Computed values

RhH(PF₃)₄(ads) → RhH(PF₃)₃(ads) + PF₃(ads) on P-covered Rh(111), initial P coverage 5.1 atoms nm⁻² (slab cell with a surface area of 1.57 nm²) was studied in rev-vdW-DF2, where its dTS(Rh-P), breaking bond equals 3.08 Å, its ν_imag of the transition state (magnitude, slab frozen) equals 57 cm-1, its net Bader charge of the adsorbate at the transition state equals -0.08 e and its change in forward activation energy on including zero-point energy equals -0.05 eV.
the reaction RhH(PF3)3* → RhH(PF3)2* + PF3* on Al/Rh-terminated RhAl(110) was studied in rev-vdW-DF2, where its dTS(Rh-P), breaking bond equals 2.79 Å, its ν_imag of the transition state (magnitude, slab frozen) equals 106 cm-1, its net Bader charge of the adsorbate at the transition state equals -0.84 e and its change in forward activation energy on including zero-point energy equals 0.00 eV.